First-principles data

r2SCAN+rVV10 predicts that the reaction nPrCOOH → C4H7O2* + H* (by C-H scission; nPrCOOH = butanoic acid) on clean molybdenum (110) surface (1.12 nm² cell) has a Bader atomic charge of the Mo atom taking part in the reaction, at the transition state of 0.27 e, a Bader atomic charge of the C atom taking part in the reaction, at the transition state of -0.10 e and a Bader atomic charge of the H atom taking part in the reaction, at the transition state of -0.21 e.